1. amorphous Ga-Zn oxide (Ga:Zn = 2:1), O atom (neighbours Ga at 1.82 Å (which has 4 O), Ga at 1.84 Å (3 O), Zn at 2.03 Å (4 O); 3.14 Å from the defect) at an O vacancy holding one H (charge 0; as H on metal; the missing O was bonded to 3 Ga; nearest metals Ga at 1.6 Å, Ga at 1.9 Å, Ga at 2.1 Å, Ga at 3.6 Å and Ga at 3.6 Å): HSE06 on r²SCAN geometries (remark: a learned potential made the glass; this form is never the stable one in HSE06) net s spin on the atom (in its PAW sphere) 0.003 electrons, net p spin on the atom (in its PAW sphere) 0.044 electrons
2. amorphous mixed oxide of indium, gallium and zinc in the atomic proportions 5:1:3, In atom (neighbours O at 2.05, 2.13, 2.13, 2.14 and 2.33 Å; nearest metal Zn at 2.89 Å; 2.25 Å from the defect) at an O vacancy (charge +1; the missing O was bonded to 3 In and 1 Zn; nearest metals Zn at 1.9 Å, In at 2.1 Å, In at 2.2 Å, In at 2.8 Å and Zn at 3.0 Å): HSE06 on r²SCAN geometries (remark: a learned potential made the glass; it may ionize in a larger cell; this form is never the stable one in HSE06) net s spin on the atom (in its PAW sphere) 0.006 electrons, net p spin on the atom (in its PAW sphere) 0.002 electrons, net d spin on the atom (in its PAW sphere) 0.002 electrons
3. amorphous InGaZnO4, O atom (neighbours Ga at 1.82 Å (which has 4 O), Zn at 2.01 Å (4 O), In at 2.06 Å (4 O); 2.95 Å from the defect) at an O vacancy (charge +1; the missing O was bonded to 3 In and 1 Ga; nearest metals In at 2.1 Å, In at 2.2 Å, In at 2.3 Å, Ga at 2.3 Å and Ga at 3.3 Å): HSE06 on r²SCAN geometries (remark: a learned potential made the glass; it may ionize in a larger cell; this form is never the stable one in HSE06) net s spin on the atom (in its PAW sphere) 0.004 electrons, net p spin on the atom (in its PAW sphere) 0.039 electrons
4. amorphous Ga-Zn oxide (Ga:Zn = 1:2), O atom (neighbours Zn at 1.95 Å (which has 4 O), Zn at 1.97 Å (5 O), Zn at 1.98 Å (4 O); H at 2.20 Å; 2.2 Å from the defect) with the most spin in its sphere at interstitial H (charge 0; as H on metal; nearest metals Zn at 1.6 Å, Zn at 1.7 Å, Ga at 2.6 Å, Zn at 2.7 Å and Zn at 2.9 Å): LAK on r²SCAN geometries (remark: a learned potential made the glass; the structure isn't a minimum in HSE06; this form is never the stable one in HSE06) net s spin on the atom (in its PAW sphere) 0.006 electrons, net p spin on the atom (in its PAW sphere) 0.186 electrons
5. Ga-Zn-O in the amorphous phase (Ga:Zn at. ratio 1:5), Zn atom (neighbours O at 1.93, 1.94, 1.94 and 2.13 Å; nearest metal Zn at 2.87 Å; 7.24 Å from the defect) at an O vacancy holding one H (charge 0; as H on metal; the missing O was bonded to 1 Ga and 2 Zn; nearest metals Zn at 1.8 Å, Zn at 2.1 Å, Zn at 2.7 Å, Zn at 2.8 Å and Ga at 2.8 Å): DFT-r2SCAN (remark: a learned potential made the glass; the structure isn't a minimum in HSE06; this form is never the stable one in HSE06) net s spin on the atom (in its PAW sphere) 0.002 electrons, net p spin on the atom (in its PAW sphere) 0.003 electrons, net d spin on the atom (in its PAW sphere) 0.003 electrons
6. amorphous Ga2O3, Ga atom (neighbours O at 1.90, 1.92, 1.93, 2.05 and 2.12 Å; nearest metal Ga at 2.90 Å; 3.71 Å from the defect) at an O vacancy (charge +1; the missing O was bonded to 3 Ga; nearest metals Ga at 1.7 Å, Ga at 2.0 Å, Ga at 2.3 Å, Ga at 3.3 Å and Ga at 3.3 Å): HSE06 on r²SCAN geometries (remark: a learned potential made the glass; this form is never the stable one in HSE06) net s spin on the atom (in its PAW sphere) 0.004 electrons, net p spin on the atom (in its PAW sphere) 0.002 electrons, net d spin on the atom (in its PAW sphere) 0.000 electrons
7. Ga-Zn-O in the amorphous phase (Ga:Zn at. ratio 1:1), O atom (neighbours Ga at 1.84 Å (which has 3 O), Ga at 1.86 Å (4 O), Zn at 2.14 Å (4 O); 1.97 Å from the defect) at an O vacancy (charge +1; the missing O was bonded to 2 Ga and 1 Zn; nearest metals Ga at 1.5 Å, Ga at 2.0 Å, Zn at 2.1 Å, Ga at 3.3 Å and Ga at 3.4 Å): LAK on r²SCAN geometries (remark: a learned potential made the glass; this form is never the stable one in HSE06) net s spin on the atom (in its PAW sphere) 0.004 electrons, net p spin on the atom (in its PAW sphere) 0.057 electrons
8. amorphous mixed oxide of indium, gallium and zinc in the atomic proportions 1:3:6, Ga atom (neighbours O at 1.87, 1.88 and 1.97 Å; nearest metal Ga at 2.63 Å; 1.12 Å from the defect) with the most spin in its sphere at an O vacancy (charge +1; the missing O was bonded to 2 Ga and 1 Zn; nearest metals Ga at 1.1 Å, Ga at 2.1 Å, Zn at 2.4 Å, Zn at 3.1 Å and Zn at 3.6 Å): LAK on r²SCAN geometries (remark: a learned potential made the glass; this form is never the stable one in HSE06) net s spin on the atom (in its PAW sphere) 0.050 electrons, net p spin on the atom (in its PAW sphere) 0.083 electrons, net d spin on the atom (in its PAW sphere) 0.019 electrons
9. amorphous mixed oxide of indium, gallium and zinc in the atomic proportions 1:2:1, Ga atom (neighbours O at 1.86, 1.97 and 1.99 Å; nearest metal Zn at 3.16 Å; 1.67 Å from the defect) with the most spin in its sphere at an O vacancy (charge +1; the missing O was bonded to 3 Ga; nearest metals Ga at 1.7 Å, Ga at 2.7 Å, Ga at 3.2 Å, Zn at 3.3 Å and Zn at 3.4 Å): HSE06 on r²SCAN geometries (remark: a learned potential made the glass; this form is never the stable one in HSE06) net s spin on the atom (in its PAW sphere) 0.206 electrons, net p spin on the atom (in its PAW sphere) 0.114 electrons, net d spin on the atom (in its PAW sphere) 0.005 electrons
10. Ga-Zn-O in the amorphous phase (Ga:Zn at. ratio 5:1), H atom (no metal; nearest O at 2.75 and 2.83 Å; H at 0.746 Å) at an O vacancy holding two H (charge +1; as H2; the missing O was bonded to 3 Ga; nearest metals Ga at 1.7 Å, Ga at 2.6 Å, Ga at 2.8 Å, Ga at 2.9 Å and Ga at 3.4 Å): HSE06 on r²SCAN geometries (remark: a learned potential made the glass; this form is never the stable one in HSE06) net s spin on the atom (in its PAW sphere) 0.001 electrons
11. In-Ga-O in the amorphous phase (In:Ga at. ratio 1:5), O atom (neighbours Ga at 1.89 Å (which has 4 O), Ga at 1.95 Å (3 O), Ga at 2.02 Å (5 O); 2.61 Å from the defect) at an O vacancy (charge +1; the missing O was bonded to 3 Ga; nearest metals Ga at 1.8 Å, Ga at 2.2 Å, Ga at 2.2 Å, Ga at 2.7 Å and Ga at 3.4 Å): LAK on r²SCAN geometries (remark: a learned potential made the glass; this form is never the stable one in HSE06) net s spin on the atom (in its PAW sphere) 0.008 electrons, net p spin on the atom (in its PAW sphere) 0.050 electrons
12. amorphous mixed oxide of indium, gallium and zinc in the atomic proportions 5:1:6, O atom (neighbours Ga at 1.82 Å (which has 3 O), Zn at 1.94 Å (4 O), Zn at 1.96 Å (4 O); 3.13 Å from the defect) at an O vacancy holding one H (charge 0; as H on metal; the missing O was bonded to 3 In and 1 Ga; nearest metals In at 2.2 Å, Ga at 2.5 Å, In at 2.7 Å, In at 2.9 Å and Zn at 3.4 Å): LAK on r²SCAN geometries (remark: a learned potential made the glass; it may ionize in a larger cell; this form is never the stable one in HSE06) net s spin on the atom (in its PAW sphere) 0.008 electrons, net p spin on the atom (in its PAW sphere) 0.069 electrons
13. amorphous mixed oxide of indium, gallium and zinc in the atomic proportions 1:1:2, In atom (neighbours O at 2.08, 2.12, 2.12, 2.14 and 2.57 Å; nearest metal Zn at 3.08 Å; 4.21 Å from the defect) at an O vacancy (charge +1; the missing O was bonded to 1 In, 1 Ga and 2 Zn; nearest metals Zn at 1.7 Å, Zn at 2.0 Å, In at 2.3 Å, Ga at 2.9 Å and Ga at 3.7 Å): HSE06 on r²SCAN geometries (remark: a learned potential made the glass; this form is never the stable one in HSE06) net s spin on the atom (in its PAW sphere) 0.003 electrons, net p spin on the atom (in its PAW sphere) 0.001 electrons, net d spin on the atom (in its PAW sphere) 0.000 electrons
14. amorphous mixed oxide of indium, gallium and zinc in the atomic proportions 1:4:1, O atom (neighbours Ga at 1.82 Å (which has 4 O), Ga at 1.85 Å (3 O), Zn at 1.89 Å (4 O); 2.93 Å from the defect) at an O vacancy (charge +1; the missing O was bonded to 1 In and 2 Ga; nearest metals Ga at 1.7 Å, Ga at 2.2 Å, In at 2.5 Å, Ga at 3.1 Å and Ga at 3.4 Å): DFT-r2SCAN (remark: a learned potential made the glass; this form is never the stable one in HSE06) net s spin on the atom (in its PAW sphere) 0.006 electrons, net p spin on the atom (in its PAW sphere) 0.061 electrons
15. amorphous mixed oxide of indium, gallium and zinc in the atomic proportions 2:1:2, H atom (neighbours Zn at 1.68 Å (which has 4 O), Ga at 1.99 Å (4 O); nearest O at 2.15 and 2.41 Å) with the most spin in its sphere at interstitial H (charge 0; as H on metal; nearest metals Zn at 1.7 Å, Ga at 2.0 Å, In at 2.9 Å, In at 3.0 Å and Ga at 3.2 Å): LAK on r²SCAN geometries (remark: a learned potential made the glass; the structure isn't a minimum in HSE06; this form is never the stable one in HSE06) net s spin on the atom (in its PAW sphere) 0.197 electrons
16. amorphous mixed oxide of indium, gallium and zinc in the atomic proportions 4:2:3, In atom (neighbours O at 2.09, 2.12, 2.21, 2.23 and 2.26 Å; H at 2.04 Å; nearest metal Ga at 3.01 Å; 2.04 Å from the defect) at interstitial H (charge 0; as H on metal; nearest metals Zn at 1.8 Å, In at 2.0 Å, Zn at 3.1 Å, In at 3.1 Å and Zn at 3.1 Å): DFT-r2SCAN (remark: a learned potential made the glass; the structure isn't a minimum in HSE06; this form is never the stable one in HSE06) net s spin on the atom (in its PAW sphere) -0.001 electrons, net p spin on the atom (in its PAW sphere) 0.014 electrons, net d spin on the atom (in its PAW sphere) 0.016 electrons
17. In-Zn-O in the amorphous phase (In:Zn at. ratio 1:5), Zn atom (neighbours O at 1.95, 1.96 and 2.00 Å; nearest metal Zn at 2.69 Å; 1.85 Å from the defect) at an O vacancy (charge +1; the missing O was bonded to 4 Zn; nearest metals Zn at 1.8 Å, Zn at 1.9 Å, Zn at 2.0 Å, Zn at 2.5 Å and Zn at 3.2 Å): LAK on r²SCAN geometries (remark: a learned potential made the glass; this form is never the stable one in HSE06) net s spin on the atom (in its PAW sphere) 0.026 electrons, net p spin on the atom (in its PAW sphere) 0.034 electrons, net d spin on the atom (in its PAW sphere) 0.009 electrons
18. amorphous In-Ga-Zn oxide (In:Ga:Zn = 3:1:2), In atom (neighbours O at 2.09, 2.09, 2.15, 2.19 and 2.26 Å; nearest metal Zn at 2.96 Å; 4.9 Å from the defect) at an O vacancy (charge +1; the missing O was bonded to 2 In, 1 Ga and 1 Zn; nearest metals Ga at 1.8 Å, In at 2.2 Å, In at 2.6 Å, Zn at 2.7 Å and Ga at 3.7 Å): HSE06 on r²SCAN geometries (remark: a learned potential made the glass; it may ionize in a larger cell; this form is never the stable one in HSE06) net s spin on the atom (in its PAW sphere) 0.002 electrons, net p spin on the atom (in its PAW sphere) 0.001 electrons, net d spin on the atom (in its PAW sphere) 0.000 electrons
19. amorphous In-Zn oxide (In:Zn = 5:1), O atom (neighbours Zn at 1.99 Å (which has 4 O), In at 2.15 Å (6 O), In at 2.20 Å (5 O), In at 2.31 Å (6 O); 2.74 Å from the defect) at an O vacancy holding two H (charge +1; as two H on metals; the missing O was bonded to 4 In and 1 Zn; nearest metals Zn at 1.9 Å, In at 2.4 Å, In at 2.6 Å, In at 2.8 Å and In at 2.8 Å): HSE06 on r²SCAN geometries (remark: a learned potential made the glass; the structure isn't a minimum in HSE06; this form is never the stable one in HSE06) net s spin on the atom (in its PAW sphere) 0.002 electrons, net p spin on the atom (in its PAW sphere) 0.047 electrons
20. In-Ga-O in the amorphous phase (In:Ga at. ratio 1:2), Ga atom (neighbours O at 1.82, 1.82 and 1.86 Å; nearest metal In at 2.82 Å; 1.54 Å from the defect) at an O vacancy (charge +1; the missing O was bonded to 1 In and 2 Ga; nearest metals Ga at 1.5 Å, Ga at 2.1 Å, In at 2.2 Å, Ga at 3.4 Å and Ga at 3.4 Å): HSE06 on r²SCAN geometries (remark: a learned potential made the glass; this form is never the stable one in HSE06) net s spin on the atom (in its PAW sphere) 0.044 electrons, net p spin on the atom (in its PAW sphere) 0.089 electrons, net d spin on the atom (in its PAW sphere) 0.016 electrons
21. amorphous In-Ga-Zn oxide (In:Ga:Zn = 1:3:2), O atom (neighbours Ga at 1.84 Å (which has 3 O), Ga at 1.88 Å (4 O), Zn at 2.02 Å (4 O); 3.26 Å from the defect) at an O vacancy holding one H (charge 0; as H on metal; the missing O was bonded to 2 Ga and 1 Zn; nearest metals Zn at 1.4 Å, Ga at 1.9 Å, Ga at 2.3 Å, Zn at 3.1 Å and Zn at 3.7 Å): HSE06 on r²SCAN geometries (remark: a learned potential made the glass; this form is never the stable one in HSE06) net s spin on the atom (in its PAW sphere) 0.004 electrons, net p spin on the atom (in its PAW sphere) 0.051 electrons
22. amorphous mixed oxide of indium, gallium and zinc in the atomic proportions 1:1:4, H atom (neighbours Zn at 1.80 Å (which has 3 O), Zn at 1.83 Å (3 O), Zn at 1.99 Å (3 O); nearest O at 2.68 and 2.71 Å; H at 2.27 Å) at an O vacancy holding two H (charge +1; as two H on metals; the missing O was bonded to 1 In and 3 Zn; nearest metals Zn at 1.8 Å, Zn at 1.9 Å, Zn at 2.1 Å, In at 2.6 Å and Ga at 3.2 Å): DFT-r2SCAN (remark: a learned potential made the glass; this form is never the stable one in HSE06) net s spin on the atom (in its PAW sphere) 0.070 electrons
23. amorphous mixed oxide of indium, gallium and zinc in the atomic proportions 3:2:1, O atom (neighbours Ga at 1.85 Å (which has 3 O), Zn at 1.92 Å (4 O), In at 2.13 Å (5 O); 3.26 Å from the defect) at an O vacancy holding two H (charge +1; as H2; the missing O was bonded to 2 In, 1 Ga and 1 Zn; nearest metals Ga at 2.0 Å, Zn at 2.6 Å, In at 2.8 Å, In at 3.1 Å and In at 3.6 Å): DFT-r2SCAN (remark: a learned potential made the glass; it may ionize in a larger cell; this form is never the stable one in HSE06) net s spin on the atom (in its PAW sphere) 0.011 electrons, net p spin on the atom (in its PAW sphere) 0.049 electrons
24. In-Zn-O in the amorphous phase (In:Zn at. ratio 1:2), Zn atom (neighbours O at 1.90, 1.90, 2.00 and 2.05 Å; nearest metal Zn at 2.54 Å; 3.83 Å from the defect) at interstitial H (charge 0; as H on metal; nearest metals Zn at 2.2 Å, In at 2.5 Å, In at 2.6 Å, In at 2.9 Å and Zn at 3.0 Å): HSE06 on r²SCAN geometries (remark: a learned potential made the glass; the structure isn't a minimum in HSE06; this form is never the stable one in HSE06) net s spin on the atom (in its PAW sphere) 0.002 electrons, net p spin on the atom (in its PAW sphere) 0.003 electrons, net d spin on the atom (in its PAW sphere) 0.002 electrons